Calculated properties

Calculations on the reaction Hf(hfac)3* + Cl* → Hf vacancy + HfCl(hfac)3(g) at a top Hf atom (originally bonded to 4 O and 3 Cl) on Cl-terminated m-HfO2(-111) (9.2 Cl nm⁻²) (1.31 nm² cell) with RPBE//r2SCAN+rVV10 (remark: not checked against measurements; a state may be metastable; crowded by its periodic images; includes the strain of a crowded layer; may include a rearrangement of the surface) yield a desorption energy of the etch product of -1.12 eV.

With r2SCAN+rVV10//rev-vdW-DF2, we obtain for the reaction AlH3(N(CH3)3)* → AlH3* + N(CH3)3* on Al-terminated θ-CuAl2(001) (remark: the same calculation in rev-vdW-DF2 missed its lab check) an activation barrier from the adsorbed reactant of 0.97 eV and an energy of the transition state relative to the gas-phase reactant of -1.03 eV.

With HSE06, we obtain for the Cl-for-O substitution in amorphous Ga-Zn oxide with 1 Ga to every 5 Zn (at an O site originally bonded to Zn at 1.96 Å, Zn at 2.00 Å, Zn at 2.02 Å, Zn at 2.03 Å) (remark: a learned potential made the glass; not checked against measurements; one site in one model; the ion has left its site, so it's more like an interstitial near a neutral vacancy) a transition level below conduction band (+1/-1) of -1.00 eV.

With ωB97M-V without VV10//ωB97X-D3(BJ), we obtain for gaseous Si(nPr)Cl2 (name: dichloro(propyl)silicon) (remark: not checked against measurements) a mean static electronic polarizability of 14.2 Å³.

Calculations on a single W adatom on W(110) under 3% of biaxial compression with transition-state theory on RPBE with r2SCAN+rVV10's prefactor (remark: not checked against measurements) yield a rate per path of hopping in the easiest direction (25 °C) of 0.0011 s⁻¹, a rate per path of hopping in the easiest direction (100 °C) of 1.3 s⁻¹, a rate per path of hopping in the easiest direction (250 °C) of 3800 s⁻¹ and a rate per path of hopping in the easiest direction (400 °C) of 320000 s⁻¹.

Calculations on V_{Ga} in β-gallium oxide (C2/m) (on the Ga site with 4 O neighbours at a mean 1.84 Å, net spin 2 μB at charge -1 and 1 μB at charge -2, in a metastable form at charge -2) with DD-r2SCAN (remark: one charge is never the lowest (negative U); such values missed their lab check) yield an emission width at 0 K (electron capture at charge -1) of 0.59 eV.

Calculations on the reaction Ru(C2H5)Cp(CO)2* + O* → Ru(C2H5)(CO)2* + cyclo[CH(O)CHCHCHCH]* on Ru(0001) with optB88-vdW//rev-vdW-DF2 (remark: the same calculation in rev-vdW-DF2 missed its lab check; only an estimate, as no saddle converged) yield an activation barrier from the separately adsorbed reactants of 1.73 eV.

Calculations on an ordered monolayer of the carboxylic acid C3H6O2 (R-COOH → RCOO* + ½ H2, R = ethyl) on bare Cu(111) (3.64 molecules per nm², 1 per cell) with optB88-vdW on rev-vdW-DF2 geometries (remark: this kind of calculation missed its lab check; such changes were mostly too negative; noisy by about 0.05 eV) yield a change in work function on coating of -0.95 eV.

Calculations on Si_{i} in quartz (silica) (P3_221) (charge +2, C1 symmetry, local vibrational mode: the 3rd highest of 3 found about its light atoms, mostly of atoms other than the defect's Si, in a phonon gap) with RPBE at r2SCAN's lattice (remark: its lab check passed, but had no case like this; further local modes may be missing) yield a harmonic wavenumber of 903 cm-1.

Calculations on AlI3 adsorbed on Al/Ni-terminated NiAl(110) with detailed balance with unit sticking on optB88-vdW//rev-vdW-DF2 (remark: the same calculation in rev-vdW-DF2 missed its lab check on binding energies) yield a log10 of the desorption rate constant in s⁻¹ (200 °C) of -4.2, a log10 of the desorption rate constant in s⁻¹ (300 °C) of -0.6 and a log10 of the desorption rate constant in s⁻¹ (400 °C) of 1.9.

With HSE06, we obtain for O vacancy with 2 added H atoms near the amorphous HfO2/amorphous InGaZnO4 interface (0.0 Å into the amorphous HfO2 from interface 1) (remark: one site in one model; the passivant doesn't stay bonded at the defect; the defect moves or rebonds away from this site; this method missed its lab check) an isotropic In-115 hyperfine coupling of the atom with the most spin (charge state +3) of 8923.0 MHz.

With r2SCAN, we obtain for an O atom (bonded to 2 Ga and 2 Zn; 3.02 Å from the defect) at interstitial H (charge -1; as a hydroxyl; nearest metals Ga at 2.4 Å, Zn at 2.4 Å, Zn at 2.7 Å, Zn at 3.1 Å and Zn at 3.2 Å) in amorphous Ga-Zn-O with Ga:Zn = 1:1 (remark: not checked against measurements; a learned potential made the glass; metals trap two of the electrons, and in HSE06 such forms are almost never as stable as charge +1; includes a lasting rearrangement of the glass; without the cell's charged background, about 0.2 eV higher per unit of positive charge; with the core hole its sign may differ) an initial-state O 1s binding-energy shift (relative to its element's mean in the defect-free film) of 0.04 eV and an initial-state O 1s binding-energy shift (relative to the same atom without the defect) of -0.10 eV.

Calculations on an O atom (bonded to 3 In and 1 Zn at 2.08 to 2.23 Å) in amorphous In-Ga-Zn oxide (In:Ga:Zn = 5:1:3) (defect-free, quenched sample 1) with r2SCAN with semicore states (remark: such values missed their lab check; a learned potential made the glass) yield a quadrupole coupling C_Q of ¹⁷O of -3.67 MHz.

With HSE06 on r2SCAN geometries, we obtain for an In atom (bonded to 5 O; 2.75 Å from the defect) at an O vacancy holding two H (charge 0; as two H on metals; the missing O was bonded to 2 In and 2 Zn; nearest metals In at 1.9 Å, In at 2.2 Å, Zn at 2.3 Å, Zn at 2.3 Å and Ga at 3.4 Å) in InGaZnO4 (amorphous, low density, 5.24 g/cm³) (remark: such values missed their lab check, which had only other elements; a learned potential made the glass) a quadrupole coupling C_Q of ¹¹⁵In of 273 MHz.

Calculations on diffusion of the Rh self-interstitial along the coincidence interface of RhAl(110) with O-terminated α-quartz SiO2(0001) (matched at 10:6 surface cells, rotated by 0°, SiO2 strained by 0.9% and -1.1%) with r2SCAN (remark: this method missed its lab check; an idealized interface; metastable, as the host can rebuild around the defect; not relaxed in its magnetic state) yield a segregation energy from the same defect in bulk RhAl (negative if bound) of -6.61 eV.

With HSE06 on r2SCAN geometries, we obtain for an O atom (bonded to 2 Ga and 2 Zn; 3.26 Å from the defect) at interstitial H (charge +1; as a hydroxyl; nearest metals Ga at 2.2 Å, Ga at 2.3 Å, Ga at 2.6 Å, Ga at 2.8 Å and Ga at 3.4 Å) in amorphous Ga-Zn-O with Ga:Zn = 2:1 (remark: such values missed their lab check; a learned potential made the glass) a quadrupole coupling C_Q of ¹⁷O of 3.03 MHz.

Calculations on S-decorated O vacancy near the interface of amorphous HfO2 on amorphous In2O3 (0.6 Å into the amorphous In2O3 from interface 1) with HSE06 (remark: one site in one model; a metastable level; the glass itself may hold the carrier; includes a wider rearrangement of the stack; this method missed its lab check) yield a transition level above valence band of amorphous In2O3 (+3/+2) of 0.64 eV and a transition level above valence band of amorphous In2O3 (+1/0) of 1.12 eV.

Calculations on Mg_{Al}-V_{O} in α-alumina (R-3c) (charge 0, spin 1/2, about C1 symmetry, nucleus: O with 4 Al at 1.87 to 1.99 Å, 1.94 Å from the atom with the most spin) with PBEsol on HSE06 geometries yield an isotropic ¹⁷O hyperfine coupling a of -17.2 MHz, an axial ¹⁷O hyperfine coupling b (A∥ = a + 2b) of -4.38 MHz, a quadrupole coupling eQVzz/h of ¹⁷O of 1.72 MHz and a net spin on the atom (in its Voronoi cell) of 0.036 electrons.

With HSE06 ΔSCF on r2SCAN+rVV10 geometries, we obtain for an O atom (bonded to C) of intact adsorbed CO2 on p(2×2) asymmetric-dimer reconstruction of clean Si(100) (coverage 0.85 per nm²) (remark: not checked against measurements; less sure, as electrons probably drifted into a level that the hole pulls down) a core-level O 1s binding-energy shift (relative to O bonded to C in gaseous CO2) of -5.38 eV.

With scalar-relativistic PBE0, we obtain for a two-atom system of uncharged Cs and Re in free space (lowest electronic state found, relative to the separate atoms) (remark: not checked against measurements) an interaction energy (0.4 Å apart) of 8697.0 eV, an interaction energy (0.45 Å apart) of 6028.1 eV, an interaction energy (0.5 Å apart) of 4329.2 eV, an interaction energy (0.6 Å apart) of 2398.0 eV, an interaction energy (0.7 Å apart) of 1383.5 eV and an interaction energy (0.8 Å apart) of 822.8 eV.

Calculations on a two-atom system of uncharged P and Nb in free space (lowest electronic state found, relative to the separate atoms) with scalar-relativistic Hartree-Fock (remark: not checked against measurements) yield an interaction energy (0.2 Å apart) of 11207.0 eV, an interaction energy (0.25 Å apart) of 6863.6 eV, an interaction energy (0.3 Å apart) of 4487.2 eV, an interaction energy (0.35 Å apart) of 3110.2 eV, an interaction energy (0.4 Å apart) of 2247.6 eV and an interaction energy (0.45 Å apart) of 1622.3 eV.

Calculations on [ZnBr(H2O)5]⁺(aq) (octahedral, singlet) with ωB97M-V/SMD//B3LYP-D4 with no outer waters yield a Wiberg bond order from Zn to Br of 0.25, a lowest Wiberg bond order from Zn to water of 0.09 and a highest Wiberg bond order from Zn to water of 0.10.

Calculations on the reaction SiI2* → SiI* + I* on Si-terminated CoSi2(111) with rev-vdW-DF2 yield a Si-I distance in the transition state (breaking bond) of 3.31 Å, a magnitude of the transition state's imaginary frequency (rigid slab) of 15 cm-1, a net Bader charge on the adsorbate in the transition state of -0.14 e and a zero-point correction to the forward barrier of -0.01 eV.

Calculations on Er-doped wurtzite AlN with Er on 8.33% of cation sites (stress-free, one quasi-random Al44Er4N48 cell) with PBEsol (remark: the same calculation in r2SCAN+rVV10 missed its lab check) yield an optical permittivity perpendicular to c of 4.83 and an optical permittivity along c of 5.05.